Calculated properties

[rev-vdW-DF2] CCCHCHCHCHCHO on Cu(111) (remark: this method missed its lab check): ΔEf (vs. CH₄(g), H₂O(g), H₂(g)) = 9.92 eV
[DD-PBE0] interstitial O in amorphous In-Ga-Zn oxide (In:Ga:Zn = 3:2:1), mean over sites, Fermi level at the conduction band minimum, against ½O2 (remark: a learned potential made the glass; not checked against measurements, and a related check on crystals missed): E_form, charge state 0 = 0.89 eV, E_form, charge state -2 = -1.46 eV
[HSE06 (relaxed in HSE06)] oxygen interstitial defect in amorphous In-Ga-Zn oxide of metal composition In:Ga:Zn = 1:3:2, at a site where it rests at charge 0 as a peroxide ion, with O bonded to Ga at 1.87 Å, Zn at 2.05 Å, and O bonded to Zn at 2.07 Å, In at 2.14 Å, Fermi level at the conduction band minimum, against ½O2 (remark: a learned potential made the glass; not checked against measurements, and a related check on crystals missed; one site in one model; a lower form of another sort isn't counted): E_form, charge state -1 = 0.40 eV
[HSE06 hybrid DFT] interstitial H near the interface of SiO2 on Si(001) under 1.5% biaxial tension, 8.2 Å into the Si from interface 1, bonded to 2 Si at charge +1, bonded to 1 Si at charge -1, Fermi level at the VBM of Si, against H2 molecules (remark: one site in one model; not checked against measurements): E_form(q = +1) = 0.89 eV, E_form(q = 0) = 1.60 eV, E_form(q = -1) = 2.26 eV
[optB88-vdW//rev-vdW-DF2] adsorbed atomic H on Co/Si-terminated, (100)-oriented CoSi predosed with Cl to a coverage of 8.5 × 10¹⁴ atoms/cm², slab cell with a surface area of 1.17 nm² (remark: the same calculation in rev-vdW-DF2 missed its lab check on clean surfaces; the surface itself rearranges): formation energy E_f with respect to gaseous H₂ = 0.04 eV, weakening of adsorption relative to the clean surface (positive if weaker) = 0.23 eV
[HISS] O at an interstitial site in a-Ga₂O₃, where, in charge state 0, a peroxide bond joins an O with 1.86 and 2.16 Å bonds to Ga and an O with 1.90 and 2.16 Å bonds to Ga, EF at the conduction band bottom, referenced to half the energy of O₂ (remark: a learned potential made the glass; not checked against measurements, and a related check on crystals missed; one site in one model): E_form, charge state 0 = 0.68 eV, E_form, charge state -2 = -2.70 eV
[RPBE//rev-vdW-DF2] H adatom on the Ir(211) surface with an initial H areal density of 5.5 nm⁻², slab cell with a surface area of 1.82 nm² (remark: the same calculation in rev-vdW-DF2 missed its lab check on clean surfaces): formation energy E_f with respect to gaseous H₂ = -0.29 eV
[HISS] substitutional N on the O site in amorphous In-Zn-O (In:Zn = 1:5), EF = EC, relative to ½N₂ and ½O₂, O site with Zn neighbors at 1.93, 1.99, 2.04 and 2.07 Å in the pristine host (remark: a learned potential made the glass; not checked against measurements, and a related check on crystals missed; a single hole may be bound too weakly; one site in one model): E_form, charge state 0 = 5.09 eV
[optB88-vdW//rev-vdW-DF2] TiBr₂ adsorbed at the Al-terminated γ-TiAl(110) surface (remark: the same calculation in rev-vdW-DF2 missed its lab check): formation energy E_f with respect to solid titanium and gaseous HBr and H₂ = -4.04 eV
[optB88-vdW//rev-vdW-DF2] Ta(CO)* on the N-terminated ε-TaN(101̄1) surface (remark: the same calculation in rev-vdW-DF2 missed its lab check): ΔEf [Ta(s), CH₄(g), H₂O(g), H₂(g) reference] = 1.20 eV
[optB88-vdW//rev-vdW-DF2] Ti(N(CH₃)₂) on the Si/Ti-terminated Ti₅Si₃(0001) surface (remark: the same calculation in rev-vdW-DF2 missed its lab check; the program warned about an electronic state): ΔEf [Ti(s), CH₄(g), NH₃(g), H₂(g) reference] = 0.24 eV
[DD-PBE0] interstitial O in a-InGaZnO₄ cooled at a rate of 3 K ps⁻¹, at a site where it rests at charge 0 as a peroxide ion, with O bonded to Zn at 2.08 Å, Ga at 2.20 Å, Zn at 2.21 Å, and O bonded to Ga at 1.93 Å, In at 2.20 Å, Fermi level at the conduction band minimum, against ½O2 (remark: a learned potential made the glass; not checked against measurements, and a related check on crystals missed; a single hole may be bound too weakly; one site in one model): E_form, charge state -1 = -0.40 eV
[HSE06 hybrid DFT] interstitial O near the interface of amorphous SiO2 on amorphous InGaZnO4, 1.6 Å into the amorphous SiO2 from interface 2, bonded to 2 O at charge +2, bonded to 2 Si at charge -2, Fermi level at the VBM of amorphous InGaZnO4, against O2 molecules (remark: one site in one model; the defect moves or rebonds away from this site; not converged with the cell's size; not checked against measurements): E_form(q = -1) = 3.82 eV, E_form(q = -2) = 5.70 eV
[optB88-vdW//rev-vdW-DF2] Ru(dmbd) adsorbed on Ru(10-11), dmbd: 2,3-dimethylbutadiene (remark: the same calculation in rev-vdW-DF2 missed its lab check): formation energy E_f with respect to solid ruthenium and gaseous CH₄ and H₂ = 4.04 eV
[rev-vdW-DF2] Rh adatom on Si-precovered Rh(111) (15.9 Si/nm²), slab cell with a surface area of 1.01 nm² (remark: this method missed its lab check on clean surfaces): formation energy with respect to Rh(s) = -0.37 eV, weakening of adsorption relative to the clean surface (positive if weaker) = -1.91 eV
[rev-vdW-DF2] CCCCC on Al/Ir-terminated IrAl(110) (remark: this method missed its lab check): E_form using CH₄ gas and H₂ gas as references = 9.72 eV